Computed values

1. GePd2Se6Si in Cm: r2SCANh (remark: doubtful: it includes the strain energy of another functional's geometry) ΔE_mix vs. C2/m PdGeSe3 and C2/m PdSiSe3 0.562 meV/atom